Calculated properties

Task: estimate the r²SCAN+rVV10 result for hexagonal AlTa₂Ti₂Sc₃B₈C₂ (space group No. 187).
Answer: magnetization M 0.0 Bohr magnetons per atom

Task: estimate the r2SCAN result for TiV3Os3C2 (space group P63mc).
Answer: magnetization M 0.0 Bohr magnetons per atom

Task: estimate the r²SCAN+rVV10 result for tetragonal Bi₁₃Sc₂₆Na (space group No. 139) (remark: the magnetic order is undecided).
Answer: magnetization M 0.3 Bohr magnetons per atom

Q: What does r2SCAN give for hexagonal PtNd₂Si₃ (space group No. 180) (remark: 4f moments left out)?
A: The magnetization M is 0.0 Bohr magnetons per atom.

Task: estimate the r2SCAN result for In3Hf4O12 (space group R3).
Answer: magnetization M 0.0 Bohr magnetons per atom

Task: estimate the r2SCAN result for cubic W₄K₃O₁₂ (space group No. 229).
Answer: magnetization M 0.0 Bohr magnetons per atom

Task: estimate the r2SCAN result for rhombohedral Ta₂Hf₂C₃ (space group No. 166).
Answer: magnetization M 0.0 Bohr magnetons per atom

Task: estimate the r2SCAN result for InSbO4 (space group I41md).
Answer: magnetization M 0.0 Bohr magnetons per atom